DFT results

1. copper cobalt aluminum oxide (Cu4Co3AlO8) [R-3m]: r2SCAN+U with the gap of HSE06, with independent particles 248 nm k value of the film 1.62, index of refraction of the film at 248 nm 2.78
2. Zr3N4 [Pnma]: r2SCAN with the gap of HSE06, with independent particles 248 nm k value of the film 1.47, index of refraction of the film at 248 nm 2.99
3. hafnium titanium tin boride (Hf2TiSnB4) [P-6m2]: r2SCAN, with independent particles 248 nm k value of the film 2.53, index of refraction of the film at 248 nm 2.21
4. Pt2S3 [R-3m]: r2SCAN+rVV10, with independent particles 248 nm k value of the film 1.49, index of refraction of the film at 248 nm 1.62
5. intermetallic MgRh3Al2 [P4/mmm]: r2SCAN, with independent particles 248 nm k value of the film 1.30, index of refraction of the film at 248 nm 1.84
6. Bi2ZrO4S [P4/mmm]: r2SCAN with the gap of HSE06, with independent particles 248 nm k value of the film 1.98, index of refraction of the film at 248 nm 3.33
7. SrLa2Se2S2 [I212121]: r2SCAN with the gap of HSE06, with independent particles 248 nm k value of the film 1.59, index of refraction of the film at 248 nm 2.79
8. intermetallic Ta9WRe3Ru2 [I4mm]: r2SCAN, with independent particles 248 nm k value of the film 2.96, index of refraction of the film at 248 nm 2.76
9. La3RuON4 [I4/mcm]: r2SCAN+rVV10, with independent particles 248 nm k value of the film 1.43, index of refraction of the film at 248 nm 2.54
10. Ba4Pb3Ti4Nb4O24 [P-3m1]: r2SCAN, with independent particles 248 nm k value of the film 1.24, index of refraction of the film at 248 nm 2.82
11. BaSr2PN [P63/mmc]: r2SCAN with the gap of HSE06, with independent particles 248 nm k value of the film 2.11, index of refraction of the film at 248 nm 2.16
12. lanthanum ruthenium chloride (La4Ru2Cl) [R-3m]: r2SCAN+rVV10, with independent particles 248 nm k value of the film 2.06, index of refraction of the film at 248 nm 1.45
13. Ba2GaPSe2 [Pnma]: r2SCAN with the gap of HSE06, with independent particles 248 nm k value of the film 1.29, index of refraction of the film at 248 nm 2.77
14. tantalum vanadium oxide (TaV3O10) [Pc]: r2SCAN+U with the gap of HSE06, with independent particles 248 nm k value of the film 1.49, index of refraction of the film at 248 nm 2.72
15. Ta6C5 [R-3m]: r2SCAN+D4, with independent particles 248 nm k value of the film 2.14, index of refraction of the film at 248 nm 2.69
16. Bi2Th2O6Se [Pnnm]: r2SCAN with the gap of HSE06, with independent particles 248 nm k value of the film 1.73, index of refraction of the film at 248 nm 2.66
17. La6Ni6P16S [I-43m]: r2SCAN, with independent particles 248 nm k value of the film 2.23, index of refraction of the film at 248 nm 2.56
18. pyrochlore Hg2Nb2O7: r2SCAN with the gap of HSE06, with independent particles 248 nm k value of the film 1.18, index of refraction of the film at 248 nm 3.55
19. Bi6O6TeBr4 [I4/mmm]: r2SCAN with the gap of HSE06, with independent particles 248 nm k value of the film 1.61, index of refraction of the film at 248 nm 2.83
20. La2NiSe2S2 [I4/mmm]: r2SCAN with the gap of HSE06, with independent particles 248 nm k value of the film 1.29, index of refraction of the film at 248 nm 3.32
21. magnesium titanium nitride (MgTi2N3) [P-3m1]: r2SCAN, with independent particles 248 nm k value of the film 1.39, index of refraction of the film at 248 nm 2.62
22. vanadium tungsten oxide (V2WO8) [Pmmn]: r2SCAN+U with the gap of HSE06, with independent particles 248 nm k value of the film 1.07, index of refraction of the film at 248 nm 2.78
23. barium iridium boride (BaIr2B2) [Fddd]: r2SCAN, with independent particles 248 nm k value of the film 1.68, index of refraction of the film at 248 nm 2.12
24. Ba2YO4 [I4/mmm]: r2SCAN, with independent particles 248 nm k value of the film 0.02, index of refraction of the film at 248 nm 2.20